DFT results

With optB88-vdW//rev-vdW-DF2, we obtain for the reaction Ru(CH2CHCHCH2)(PhEt)* → Ru(CH2CHCHCH)(PhEt)* + H* on Ru(10-15) precovered with 1.2 PhEt per nm² (1.69 nm² cell, PhEt: ethylbenzene) (remark: the same calculation in rev-vdW-DF2 missed its lab check on clean surfaces' barriers) an energy of the transition state relative to the gas-phase reactant of -4.34 eV.
With rev-vdW-DF2, we obtain for the reaction HCHO* → HCO* + H* on Mo(110) precovered with 4.5 N(CH3)2 per nm² (1.12 nm² cell) (remark: this method missed its lab check on clean surfaces' barriers; the layer rearranges into a higher form than its reference, and a lower one may exist; any barrier to entering the layer is left out) an energy of the transition state relative to the gas-phase reactant of -1.38 eV.
Calculations on the reaction Rh(EtCp)(cod)* → Rh(cyclo[CH2CH2CHCHCH2CHCHCH])(EtCp)* + H* on Rh(111) precovered with 5.7 NH per nm² (1.57 nm² cell, cod: 1,5-cyclooctadiene) with RPBE//rev-vdW-DF2 (remark: any barrier to entering the layer is left out) yield an energy of the transition state relative to the gas-phase reactant of 2.45 eV.
Calculations on *Ir(CH2CHCH2)3 → *Ir(CH2CHCH2)2(CH2CCH2) + *H on CH3C*-precovered Ir(111), 5.0 CH3C* nm⁻² (1.61 nm² cell) with optB88-vdW//rev-vdW-DF2 (remark: the same calculation in rev-vdW-DF2 missed its lab check on clean surfaces' barriers; the barrier may be too low, as DFT didn't follow the whole path; any barrier to entering the layer is left out) yield an energy of the transition state relative to the gas-phase reactant of -0.36 eV.